Simulation summary

compound	symmetry	functional	L*	a* coordinate in CIELAB color space	CIELAB b*	C*
BaTeSe₂	C222	r2SCAN+rVV10	65	1	3	3
InRh₆La₁₂	Im3̄	r²SCAN	78	1	5	5
NiFeY₂C	P4/mmm	r²SCAN	75	-2	6	6
ZrCoPtIn	F-43m	r²SCAN	75	-2	0.00	2
GdNi2As2	I4/mmm	r²SCAN	75	2	8	9
Au₃NaGe	Pa3̄	r²SCAN	82	0.00	0.00	0.00
Zn₄LaCa	Imm2	r²SCAN	83	2	3	3
GaNiU	P6̄2m	r²SCAN	79	2	3	3
Sn4SbAsTe2	P2/m	r2SCAN+rVV10	88	2	-4	5
AuPd₁₂B₄	Im3̄	r²SCAN	80	-3	10	10
Pt₃Pd₂B₂	C2/m	r²SCAN	78	1	5	5
Cs2PtHg	P-3m1	r²SCAN	58	4	-2	5
Ru₂CaSrSi₂	P4mm	r²SCAN	70	-5	4	6
Ga₂PtCa₂	C2/m	r²SCAN	78	-4	8	8
Au₃Mn	I4/mmm	r²SCAN	81	0.00	3	3
Ir₃NbTi₄	Pmmm	r²SCAN	82	0.00	7	7
Ru₂PuYb	R3̄m	r²SCAN	77	0.00	-1	1
Ti2Mo2Rh	I4/mmm	r²SCAN	82	-1	2	3
PtRuHf₂	Cmcm	r²SCAN	77	1	5	5
Mg3CuAg2In3	P-62m	r²SCAN	90	-1	-2	3
Ba2Pd4Si3	Cmce	r²SCAN	76	0.00	6	6
PdInGa2	Cmcm	r²SCAN	88	0.00	-1	1
InZrHf₆	Amm2	r²SCAN	81	-4	10	11
SnInSe₂	I4mm	r2SCAN+rVV10	72	0.00	-12	12
Zr6ZnO	P-1	r²SCAN	79	1	1	1
ZnCo₂Nb	P4/mmm	r²SCAN	78	0.00	2	2
In₃PdNb₁₂	Pmmm	r²SCAN	83	2	3	4
BaMg2Ge	P4/nmm	r²SCAN	76	-1	-2	3
Fe₇Sc₃B₂	R3̄m	r²SCAN	79	2	3	3
Al₅Cu₆La	Fddd	r²SCAN	82	0.00	0.00	0.00
Cu₄MgCa	F4̄3m	r²SCAN	87	-2	15	15
Al₃PtZr₃	Cmcm	r²SCAN	76	0.00	5	5